First-principles data

Within GGA-PBEsol, O_i at the 52.2° Σ75 (3 -4 0)/(2 -11 10) asymmetric GB in NiAl (CsCl type) (MLIP stability rank 45/141 (rank 1 most stable), solute coverage 0.81 atoms/nm²) (remark: not checked against measurements) is found to have an energy change on segregation from the most stable site in bulk NiAl (negative for binding) of -0.86 eV.